Calculated properties

When diamond (Fd-3m) with Sn on 0.781% of the C sites (1.4×10²¹ cm⁻³) (periodic array of neutral dopants, at the undoped r2SCAN lattice, no spin-orbit coupling) is calculated with TASK on r²SCAN geometries (remark: not checked against measurements), the number of free carriers per dopant in the host's bands is 0.00.